Simulation summary

Compound  Symmetry  Functional  Harmonic average of the effective mass of holes over crystal directions [m0]
Pb2CdS3  #44  r2SCAN meta-GGA  0.563